Calculated properties

formula & symmetry & system & experiment & method & remark & harmonic average of the effective mass of holes over crystal directions [m_0] \\
\hline
Ga4TeSe2S & R3m & - & - & r²SCAN+D4 & - & 0.311 \\
In₂N₃Y & P-3m1, #164 & - & - & r²SCAN+rVV10 & doubtful & 0.655 \\
MoTe₄W & P-6m2, #187 & at 4.5 GPa & - & DFT (LDA) & doubtful & 1.179 \\
titanium dioxide (TiO₂) & P6₂22, #180 & (10-10) plane strained biaxially by +2% & unstrained TiO2 (anatase, I41/amd): hole mass = 0.8 m_e (298 K) & GLLB-SC & doubtful & 1.997 \\
CaCdTe₃Zn & P3m1, #156 & - & - & GLLB-SC & - & 0.482 \\
Al₃AsGa₃P₅ & P1, #1 & at 1.5 GPa & - & DFT-PBE & - & 0.266 \\
MgCd2ZnTe4 & Pm & - & - & GLLB-SC & - & 0.282 \\
AlBN₂ & P3m1, #156 & (0001) plane strained biaxially by -1% & - & GLLB-SC & - & 0.851 \\